Compound, Method, Remark, Br-Si distance in the transition state (breaking bond) [Å], Magnitude of the transition state's imaginary frequency (rigid slab) [cm-1], Net Bader charge on the adsorbate in the transition state [e], Zero-point correction to the forward barrier [eV]
dissociation of SiBrI₂* into SiI₂* and Br* on the Si-terminated HfSi(210) surface (lattice parameters b < c < a), rev-vdW-DF2, the saddle is mainly another motion than the bond's breaking; further bonds break past the saddle, 2.35, 29, -0.80, -0.01